Simulation summary

gas-phase reaction CH3NC(CH3)NCO → CH3C(N)NCO + CH3; ωB97M-V//PBE0-D3(BJ) (remark: not checked against measurements); ΔrH(298 K): 333.5 kJ mol⁻¹
aqueous-phase reaction of HF with SiH2(NH2)–NHSiH3 (hydrogen-rich nitride or polysilazane cluster model) that breaks the Si–N bond, 3 added explicit waters, c(etchant) = 1 mol/L, associative path instead of the lowest path located; ωB97M-V/C-PCM//B3LYP-D4 (remark: this method missed its lab check; ωB97M-V's Si-N barriers are far below those from measured etch rates); effective activation Gibbs energy at 25 °C (maximum rise above the lowest preceding minimum, reactants included): 76.4 kJ mol⁻¹
gas-phase dissociation GeH2Me → GeH2 + CH3; r²SCAN-D4//ωB97X-D3(BJ) (remark: not checked against measurements); bond dissociation energy (BDE) at 0 K: 2.19 eV
C in Fd-3m, vacancy of C next to interstitial H, charge -2, spin 1/2, about Cs symmetry, nucleus: C with 1 H at 1.10 Å and 3 C at 1.51 to 1.52 Å, 2.71 Å from the atom with the most spin; hybrid DFT (HSE06); isotropic ¹³C hyperfine coupling constant: -8.32 MHz; anisotropic ¹³C HFC A_aniso (A∥ = A_iso + 2A_aniso): -0.61 MHz; ∫(ρ↑ − ρ↓) dV over the atom's Voronoi cell: -0.001 electrons; spin-up minus spin-down s occupation in the atom's PAW sphere: -0.001 electrons; l = 1 component of the spin population in the atom's PAW sphere: -0.002 electrons
wurtzite AlN with Zn on 6.25% of the cation sites and compensating vacancies on 2.08% of the N sites, stress-free, one quasi-random Al45Zn3N47 cell, uniform polarization reversal through the layered hexagonal structure; DFT (PBEsol) (remark: not checked against measurements); ferroelectric switching energy barrier: 166.6 meV per formula unit; ΔE between final and initial polarization states, E_final − E_initial, with dopants kept on their original sites: 2.3 meV per formula unit
F⁺ fragment ion production via e⁻ + CuHF → CuH + F⁺ + 2e⁻ in the gas phase; PBE0-D3(BJ)//ωB97X-D3(BJ) (remark: not checked against measurements); minimum energy thermochemically required for the reaction at 0 K: 20.75 eV
reaction Ir(acac)(CO)2* → Ir(acac)(CO)* + CO* on Ir(111) precovered with 1.2 acac per nm², 1.61 nm² cell, acac: acetylacetonate; harmonic transition-state theory on optB88-vdW//rev-vdW-DF2 (remark: the same calculation in rev-vdW-DF2 missed its lab check on clean surfaces' barriers; may be too fast, as any rise to the separated fragments isn't counted); base-10 logarithm of the forward reaction rate constant in s⁻¹ at 200 °C: 8.9; base-10 logarithm of the forward reaction rate constant in s⁻¹ at 300 °C: 9.7; base-10 logarithm of the forward reaction rate constant in s⁻¹ at 400 °C: 10.3; decadic logarithm of the reactive sticking coefficient at 300 °C in the absence of blocking by the layer: 0.0
gaseous VF4, name: vanadium tetrafluoride; ωB97M-V//ωB97X-D3(BJ) (remark: a structure keeps a stray imaginary mode); V 3d AO contribution to the ionized MO (vertical ionization): 69 %; F 2p AO contribution to the ionized MO (vertical ionization): 25 %; fraction of the vertically ionized orbital outside the occupied free-atom shells: 6 %; √⟨r²⟩ of the orbital emptied upon vertical ionization: 1.1 Å
fragmentation of an isolated GaCl(NH2)2 molecule into GaCl(NH2)⁻ and NH2 upon electron attachment; r²SCAN-D4//ωB97X-D3(BJ) (remark: not checked against measurements); minimum energy thermochemically required for the reaction at 0 K: 1.34 eV
Mo(110), with half a layer of O in threefold hollows (2×1), reaction WF6 → WF5* + F* (dissociative adsorption), 1.12 nm² cell; transition-state theory on r²SCAN+rVV10 (remark: this method missed its lab check on barriers; a structure isn't fully relaxed); lg(k/s⁻¹), adsorbed state → TS, at 100 °C: 11.2; lg(k/s⁻¹), adsorbed state → TS, at 200 °C: 11.5; lg(k/s⁻¹), adsorbed state → TS, at 300 °C: 11.7; lg(k/s⁻¹), adsorbed state → TS, at 400 °C: 11.8
Cl_O defect in a-In-Ga-O (In/Ga = 3/1), O site originally coordinated by two Ga at 1.89 and 1.98 Å and two In at 2.15 and 2.45 Å; DD-PBE0 (remark: a learned potential made the glass; not checked against measurements; one site in one model); ΔE_rxn of O vacancy filling (½Cl2 reference, charge 0 → +1, EF = EC, negative when favored): -1.59 eV; ΔE_rxn of O vacancy filling (½Cl2 reference, charge +2 → +1, EF = EC, negative when favored): -0.59 eV
amorphous InGaZnO4 with a low mass density of 5.53 g cm⁻³, O atom (bonded to 2 In and 1 Ga; 3.38 Å from the defect) at an O vacancy holding two H (charge 0; as two H on metals; the missing O was bonded to 3 In and 1 Ga; nearest metals Ga at 1.9 Å, In at 2.3 Å, In at 2.4 Å, In at 2.8 Å and In at 3.6 Å); DFT (r2SCAN) (remark: such values missed their lab check; a learned potential made the glass; includes a lasting rearrangement of the glass); ¹⁷O NMR quadrupolar coupling parameter C_Q: 5.08 MHz; electric-field-gradient (EFG) asymmetry η: 0.69
Te–Ta pair (neutral atoms, isolated), putative electronic ground state; scalar-relativistic r²SCAN; excitation energy from the lowest to the next electron configuration found at 2 Å: 0.05 eV
Ru (ruthenium metal) in P63/mmc, Cl atom adsorption on the (0001) surface, (01-19) vicinal slab, no reconstruction, alternating A/B steps, avg. terrace width 10.5 Å, coverage: 1 Cl per 8.1 Å of step, site: fcc at B step (close-packed, triangular microfacet), Cl-Ru bonds: 2 edge + 1 terrace; RPBE on rescaled PBEsol geometries (remark: not checked against measurements; a single point with large forces left, so relaxing it would change the energy); energy relative to the most stable terrace site: -0.24 eV
aqueous conversion of [Si(C7H5O3)(OH)3] (tetrahedral, singlet, ligand bound by 1 carboxyl O, protonated at phenolic O) to [Si(C7H4O3)(OH)2] (tetrahedral, singlet, ligand bound by 1 carboxyl O and 1 phenolic O), balanced by liquid water; ligand, in any protonation state: salicylate; PBE0-D3(BJ)/SMD//B3LYP-D4 with no outer waters (remark: not checked against measurements); change in standard Gibbs free energy at 25 °C: 11.0 kJ mol⁻¹
Te segregated at the Σ9 (221)[1-10] symmetric tilt grain boundary in fcc Cu, 1 solute atom per 0.77 nm²; DFT (PBEsol) (remark: the same calculation in r2SCAN missed its lab check); solute binding energy at the most stable site relative to a substitutional site in bulk Cu, negative if bound: -0.49 eV
solid Zr(C4H14NSi2)(OiPr)(C5H5)2 (C4H14NSi2 has SMILES C[SiH](C)[N-][SiH](C)C), crystalline molecular solid, P21/c, 4 formula units per primitive unit cell, crystallographic disorder removed in the model; r²SCAN+rVV10//rev-vdW-DF2 (remark: the same calculation in rev-vdW-DF2 missed its lab check on differences between like compounds); E_sub (no ZPE or thermal corrections): 123.8 kJ mol⁻¹; heat of sublimation at 298 K (approximated as static energy − 2RT): 118.8 kJ mol⁻¹
N_O defect in a-In-Ga-O (In/Ga = 1/1), on a threefold-coordinated O site with Ga (1.88, 1.93 Å) and In (2.17 Å) neighbors in the pristine host; HSE06 (relaxed in HSE06) (remark: a learned potential made the glass; not checked against measurements, and a related check on crystals missed; the RPA puts such levels lower in energy; one site in one model); (+1/-1) defect level below the bottom of the conduction band: 0.65 eV
HCl molecule in water, singlet; B3LYP-D4/C-PCM with 12 explicit outer waters (remark: a species often fell apart among outer waters); number of H-bonds donated to outer-shell waters: 1; number of solute–outer water hydrogen bonds with the solute as acceptor: 0.00
amorphous oxide with a metal composition of In:Ga:Zn = 3:1:1, interstitial H (charge 0; as H on metal; nearest metals Zn at 1.7 Å, Zn at 2.0 Å, In at 2.9 Å, In at 3.0 Å and In at 3.2 Å); LAK on r²SCAN geometries (remark: not checked against measurements; a learned potential made the glass; the structure isn't a minimum in HSE06; this form is never the stable one in HSE06); standard deviation of the full EPR spectrum due to In, Ga and H hyperfine splittings: 20.1 mT; rms width of the whole ESR spectrum from In, Ga and H hyperfine coupling with the dominant nucleus omitted: 11.2 mT; spin PR (fraction of the ~170-atom supercell): 0.036
dissociation of SiCl3OC(CH3)(CHC(CH3)(O))* into acac* and SiCl3* on Si-terminated RhSi(011) (MnP structure, b < a < c setting), acac: acetylacetonate; optB88-vdW//rev-vdW-DF2 (remark: the same calculation in rev-vdW-DF2 missed its lab check; a lower, chelated state may have been missed); energy barrier for the surface reaction from the adsorbed initial state: 1.71 eV
gaseous TaH2Cl3, name: trichlorodihydridotantalum; ωB97M-V without VV10//ωB97X-D3(BJ); electric dipole moment: 0.41 D
Li dopant on the Zn sublattice at the (11-20)-plane 180° domain wall in wurtzite ZnO, armchair IDB, q = -1, 1 defect per 116 Å² of wall, rigid planar wall motion; r²SCAN+rVV10 (remark: not checked against measurements); activation energy for motion of an equal area of pristine domain wall: 0.975 eV
the gas-phase oxidative addition Co(CO)3 + HCl → CoHCl(CO)3; transition-state theory with Eckart tunneling on CCSD(T)//ωB97X-D3(BJ) (remark: the same calculation in ωB97M-V missed its lab check on rates; overstated, as the saddle lies below the reactants; may be far slower at low pressure; its basis overbinds saddles with such heavy atoms, so the barrier is probably too low); log10 k_HPL at 100 °C (k in cm³/molecule/s): -9.5; log10 k_HPL at 200 °C (k in cm³/molecule/s): -9.7; log10 k_HPL at 300 °C (k in cm³/molecule/s): -9.9; log10 k_HPL at 400 °C (k in cm³/molecule/s): -10.1
one Cr atom on a free-standing 1H-NbS2 monolayer with a top-bottom S vacancy pair at the closest possible separation; RPBE on rev-vdW-DF2 geometries (remark: the same calculation in r2SCAN+rVV10 missed its lab check; a lower state that displaces an atom of the sheet isn't counted); binding energy at the most stable site, relative to the free atom (positive = bound): 2.75 eV; energy at the most stable site relative to an adatom on the pristine sheet: 0.52 eV
amorphous In-Ga-Zn oxide (In:Ga:Zn = 1:3:2), In atom (bonded to 6 O; 2.90 Å from the defect) at interstitial H (charge -1; as a hydroxyl; nearest metals Ga at 2.4 Å, Zn at 2.6 Å, In at 2.9 Å, Zn at 3.0 Å and Zn at 3.0 Å); LAK on r²SCAN geometries (remark: such values missed their lab check, which had only other elements; a learned potential made the glass; metals trap two of the electrons, and in HSE06 such forms are almost never as stable as charge +1; includes a lasting rearrangement of the glass); indium-115 quadrupolar coupling C_Q: 324 MHz
decomposition of adsorbed Al(CH3CH(CH2)CH3)I to adsorbed AlI and CH3CH(CH2)CH3 on the aluminum-terminated (110) surface of γ-TiAl; harmonic transition-state theory on rev-vdW-DF2 (remark: this method missed its lab check on barriers); base-10 logarithm of the forward reaction rate constant in s⁻¹ at 200 °C: 7.8; base-10 logarithm of the forward reaction rate constant in s⁻¹ at 300 °C: 8.6; base-10 logarithm of the forward reaction rate constant in s⁻¹ at 400 °C: 9.2; log10 kb (s⁻¹ per site, unit coverages) at 300 °C: 11.5
saddle point on the gas-phase reaction path from Si(CH3)3(OCH3) + Si(OH)(OSiH3)3 to Si(CH3)3(OSi(OSiH3)3) + CH3OH, singlet path; second reactant: a molecular model of a lone silanol; surface modeled: silica; ωB97X-D3(BJ); breaking silicon–oxygen bond distance: 1.87 Å; Mayer bond order for the Si-O bond being cleaved: 0.68; breaking hydrogen–oxygen bond distance: 1.44 Å; Mayer bond order for the H-O bond being cleaved: 0.19; distance between the Si and O atoms of the bond being made: 2.07 Å; Mayer's bond order for the nascent silicon-oxygen bond: 0.49
monoclinic hafnium dioxide in P21/c, boron atom occupying a hafnium lattice site (BHf), charge 0, C1 symmetry, atom: the defect's B, with 3 O and 1 Hf as neighbours; DFT (r2SCAN); on-site force constant along the stiffest axis (all other atoms fixed): 52.2 eV/Å²; second-largest eigenvalue of the single-atom Hessian (all other atoms frozen): 38.5 eV/Å²; on-site IFC (softest axis, other atoms fixed): 16.5 eV/Å²
YAl2Ge2 in P-3m1, after r2SCAN structural relaxation; LAK + Boltzmann transport with a constant mean free path (remark: the same calculation in r2SCAN missed its lab check; so anisotropic that a polycrystal's value can lie far from the mean); 1/(e·abs(mean RH)) at 295 K: 1.37 ×10²² cm⁻³; μ_Hall/ℓ (T = 295 K, MFP ℓ in nm): 2.53 cm2/V·s
elementary step Mo(NH3)F6* → MoF6* + NH3* on the Mo/N termination of β-Mo2N(001); rev-vdW-DF2 (remark: this method puts whole depositions too far uphill; the program warned about an electronic state); reaction energy with each species adsorbed separately: -0.05 eV
W (tungsten) in Im-3m, glide on (110) with slip vector 1/2[1-11], 2% biaxial tensile strain in the plane; PBEsol on r²SCAN geometries (remark: not checked against measurements); unstable stacking energy, atoms relaxed only perpendicular to the fault plane: 1833 mJ/m²